First-principles data

* clean NiAl(110), ordered monolayer of the thiol C11H25NS (R-SH → RS* + ½ H2, R = 11-aminoundecyl), Γ = 3.46 molecules nm⁻², 2/cell: rev-vdW-DF2 number of gauche defects in the tails 0 per cell, mean count of surface attachment bonds 2 per molecule, mean S_ads–Ni_surf bond length 2.29 Å, mean S_ads–Al_surf bond length 2.37 Å
* O-vacancy defect with NH added, near the a-ZrO2/a-Al2O3 heterointerface, a-Al2O3 side of interface 1, d = 0.1 Å: DFT (r2SCAN) (remark: one site in one model; includes a wider rearrangement of the stack; a lower structure may be missing; not checked against measurements) passivation reaction energy (negative if exothermic) exchanging atoms with N2 molecules and H2 molecules, Fermi level at mid-gap of amorphous ZrO2 -0.92 eV, passivation reaction energy (negative if exothermic) from NH3, releasing H2, Fermi level at mid-gap of amorphous ZrO2 0.07 eV
* w-GaN(0001) capacitor (V(110) electrodes, shorted, V = 0), 8 cation layers, body-centred cubic V strained to fit the film, single domain: RPBE on r2SCAN+rVV10 geometries (remark: not checked against measurements; an interface reacted; a band edge is near the Fermi level in r2SCAN+rVV10, so carriers may spill into the film) out-of-plane electric field in the film (negative when opposite to the polarization) 5.9 MV/cm
* bare m-ZrO2(-111), reaction SiH3(NiPr2) → SiH3* + NiPr2* (dissociative adsorption), 1.33 nm² supercell: r2SCAN+rVV10 highest occupied level of the slab relative to the vacuum level before the reaction -6.88 eV, vacuum-referenced LUMO level of the slab prior to the reaction -2.72 eV, change in outward electric dipole moment per cell on forming the activated complex from the unreacted surface 0.14 e Å
* adsorbate-free β-Si3N4(0001), N atom (bonded to 2 C and Si) of intact adsorbed SiH(NMe2)3, θ = 0.67 nm⁻²: HSE06 ΔSCF on r2SCAN+rVV10 geometries (remark: its lab check passed, but had no case like this; the surface is metastable, as it has a lower form; at best metastable, as a reacted form is lower) BE(N 1s) relative to E_vac of the surface prior to adsorption (single-line experimental calibration) 404.82 eV, binding energy offset of the nitrogen 1s photoemission peak from the substrate's own peak 2.16 eV
* hydroxylated m-HfO2(-111) with 2.3 terminal and 2.3 bridging OH per nm², reaction O-AlEt2* + H2O → O-AlEt(OH)* + C2H6 (co-reactant's ligand exchange; following O-H* + AlEt3 → O-AlEt2* + C2H6; the grafted Al is bonded to one O and one OH of the surface), 1.31 nm² supercell: RPBE//r2SCAN+rVV10 (remark: not checked against measurements) energy change on reactant adsorption (adsorbed minus separated) -0.76 eV, energy of the separated products relative to the separated reactants -2.49 eV, energy of the separated products relative to the separated reactants for the best site identified -2.46 eV, net energy change for adsorption plus surface reaction, starting from separated reactants and excluding product desorption -2.20 eV, volatile by-product desorption energy -0.29 eV
* interstitial C in a bcc W Σ27 (1 -4 1)/(-11 -4 5) asymmetric GB with 35.4° misorientation, site no. 26 of 77 in order of increasing energy from a machine-learning potential, 0.78 solutes per nm²: PBEsol + Landauer transport (remark: the same calculation in r2SCAN missed its lab check on pure metals' clean boundaries) excess specific resistance relative to the clean boundary 0.082 fΩ m², area-specific resistance 1.45 fΩ m², average probability that an electron coming from the (1 -4 1) grain is reflected 58.0 %, average probability that an electron coming from the (-11 -4 5) grain is reflected 57.2 %, specific Landauer conductance (per unit area) 0.3980 ×10¹⁵ S/m²
* reaction of H3PO4 with Si(OH)(GeH3)3 in aqueous solution to form H2O and Si(GeH3)3(OP(O)(OH)2), undissociated solutes at 1 mol L⁻¹ in pure water, no explicit solvent molecules: PBE0-D3(BJ)/SMD//B3LYP-D4 (remark: checked against only a few measurements) Gibbs free energy change for the reaction at 25 °C 0.9 kJ mol⁻¹
* non-crystalline Ga-Zn oxide of metal composition Ga:Zn = 1:2, Zn atom (bonded to 4 O; 2.08 Å from the defect) at an O vacancy with one H 3.8 Å away (charge -1; as H on metal; the missing O was bonded to 2 Ga and 1 Zn; the metals nearest to the vacant site are Zn at 1.7 Å, Ga at 1.8 Å, Zn at 2.1 Å, Zn at 2.4 Å and Zn at 2.8 Å): LAK on r2SCAN geometries (remark: such values missed their lab check; a learned potential made the glass; metals trap two of the electrons, and in HSE06 such forms are almost never as stable as charge +1) C_Q(⁶⁷Zn) 11.6 MHz
* lithium- and tantalum-codoped wurtzite GaN, with 4.17% and 4.17% of cation sites occupied, respectively, zero stress, single Ga44Li2Ta2N48 SQS, lowest-energy unconstrained switching path found, 48 f.u. reversed: HSE06 on r2SCAN+rVV10 geometries calculated bandgap (at the transition state) 2.9 eV
* amorphous Si2N2O (1.7 NH2, 3.4 OH, 3.4 NH per nm²) with 3.4 HCl per nm² adsorbed, removal of one surface atom as NH3(g), 1.18 nm² surface cell: RPBE//r2SCAN+rVV10 (remark: not checked against measurements; a rebuilt layer, which a real surface needn't reach; an upper bound; one patch of a glass that a learned potential made; the starting surface has a lower form) E_rem, lowest value among the sites found, any ligands sourced from the surface 0.80 eV
* a Si dangling bond (backed by three O) near the interface of SiO2 on Si0.75Ge0.25(001) strained to Si, 3.6 Å into the amorphous SiO2 from interface 2, total charge 0, reaction: Si• + HCl → Si-Cl + H: LC-ωPBE (remark: one path at one site in one model; an end point may not be fully relaxed; not checked against measurements) ΔE(∞), reactants and products each at infinite separation -0.38 eV
* ZrHfO4 [Pc, #7], N–F defect pair (N_O–F_O), polar orthorhombic phase, Hf and Zr in alternate (001) planes, charge -1, spin 1/2, on the O site with 1 Hf and 2 Zr at a mean 2.11 Å and the O site with 2 Hf and 2 Zr at a mean 2.19 Å, about C1 symmetry, nucleus: Zr with 6 O at 2.11 to 2.41 Å and 1 F at 2.17 Å, with the most spin: r2SCAN on HSE06 geometries (remark: not checked against measurements) ⁹¹Zr nuclear quadrupole coupling constant (NQCC) 21.3 MHz
* Ni3Si [Pm-3m, #221], Ar bound to the Si vacancy: RPBE on rescaled r2SCAN geometries (remark: not checked against measurements; the lowest interstitial has a host atom off its site, which may take a high barrier to reach; in the undisturbed crystal it would dissolve less, bind to vacancies more strongly and perhaps move faster; the small cell strains the interstitial, raising its energy) log₁₀(N_vac/N_host) for a trapped Ar fraction of 0.5 at T = 100 °C -77.0, log₁₀(N_vac/N_host) for a trapped Ar fraction of 0.5 at T = 400 °C -42.2, log₁₀(N_vac/N_host) for a trapped Ar fraction of 0.5 at T = 800 °C -26.1
* zinc-blende GaAs [F-43m], Mg on Ga's site next to O on As's site, charge 0: DFT (r2SCAN) Ga Bader charge (mean of 2 atoms, 4.1 Å from defect centre) 0.66 e, As Bader charge (mean of 2 atoms, 4.6 Å from defect centre) -0.67 e, As Bader charge (one atom, 5.0 Å from the defect center) -0.66 e
* gaseous OsC10H17, the monomer of Os2(C5Me5)2H4, from the crystal with space group P2/c, Z = 2 per primitive cell: rev-vdW-DF2 magnitude of the molecular dipole 3.91 D, lowest harmonic vibrational frequency 47 cm^-1
* excess oxygen atom in a-WSi2, one supercell, lowest-energy site, Si at 1.68 and 1.71 Å and W at 2.29 Å, without ZPE: DFT (r2SCAN) (remark: not checked against measurements; the glass itself settled at a site, which makes this unsure; a learned potential made the glass) solution energy E_sol at the lowest-energy site (per atom, referenced to triplet O2 gas) -2.78 eV
* bare (0001) surface of α-Al2O3, O atom (bonded to C and Ti, and to Al of the surface; one of 3 alike) of intact adsorbed Ti(OMe)4, θ = 0.73 nm⁻²: r2SCAN ΔSCF on r2SCAN+rVV10 geometries (remark: its lab check passed, but had no case like this) BE(O 1s) relative to E_vac of the surface prior to adsorption (single-line experimental calibration) 537.48 eV, binding energy offset of the oxygen 1s photoemission peak from the substrate's own peak 2.14 eV, O 1s initial-state shift vs. the substrate line 2.01 eV, final-state relaxation term in BE(O 1s) − BE(substrate O 1s) 0.13 eV
* wurtzite AlN [P63mc], Be on Al's site, charge 0, spin 1/2, about C3v symmetry, nucleus: Al with 4 N at 1.89 to 1.90 Å, 2.83 Å from the atom with the most spin: PBEsol on HSE06 geometries ²⁷Al quadrupolar coupling constant 1.66 MHz, spin density integrated over the atom's Voronoi cell -0.001 electrons
* bare Si0.5Ge0.5(100) in the p(2×2) buckled-dimer reconstruction, C atom (in C2H6N; bonded to 3 H and N; one of 2 alike) of reacted HfCp(NMe2)3 (split into C9H17HfN2 (on Ge) and C2H6N (on Si)), θ = 0.82 nm⁻²: HSE06 ΔSCF on r2SCAN+rVV10 geometries (remark: its lab check passed, but had no case like this; one random arrangement of the alloy; other products may be lower) BE(C 1s) relative to E_vac of the surface prior to adsorption (single-line experimental calibration) 290.22 eV
* alpha-As2Te3 [C2/m, #12], C at an interstitial site: r2SCAN+rVV10 (remark: this charge state isn't settled) carbon Bader net charge at a total defect charge of -2 -1.15 e
* one Cd atom on free-standing monolayer 1H-MoSe2 with one Se vacancy in the upper face: rev-vdW-DF2 on r2SCAN+rVV10 geometries (remark: not checked against measurements) permeation barrier through the sheet from the upper side, relative to the adsorption site where the atom lands 4.84 eV, permeation barrier through the sheet from the lower side, relative to the adsorption site where the atom lands 4.62 eV
* RuSi [Pm-3m], under a constant hydrostatic pressure of 4 GPa, in shear on (110) along [001], other stresses relaxed, stress and strain counted from the hydrostatic state: DFT (r2SCAN) (remark: past the first instability in r2SCAN) length of the most stretched Ru–Si bond at 35% shear strain 3.150 Å
* a free-standing (101) film of 6 cation layers cut from tetragonal (P42/nmc) Hf0.5Zr0.5O2, indexed on a 3.6 × 3.6 × 5.2 Å cell, Hf and Zr in alternate planes, with 2 H2O taken up on each face, doped with 1 Sr for Hf and 1 O vacancy per 45 Å² cell, dopants in the middle layers: one-shot HSE06 on r2SCAN+rVV10 orbitals and geometries (remark: not checked against measurements) dopant solution energy (rocksalt SrO consumed, monoclinic HfO2 formed) -0.141 eV per Sr